Calculated properties

According to GGA-PBEsol, the (001) facet of Mn3Co2 [C2/c] (film thickness 8.7 Å) (remark: doubtful) has a surface energy of 3.80 J/m2.
At the PBEsol+DMFT level, Zr2Ir3Ni3 [Pmmm] shows a largest lasting moment of a d shell in the paramagnet of 0.147 μB and a largest instantaneous moment of a d shell of 1.043 μB.
According to HSE, a neutral oxygen-site vacancy (site 2 of 4) in ZnAl4O7 [C2/c] (48-atom cell, μi = μi(pure element)) has a defect formation energy of 6.14 eV.
At the GGA-PBEsol level, the (110) facet of MgCd2Te3 [Cmc21] (film thickness 13.5 Å) shows an ionization energy of 5.53 eV.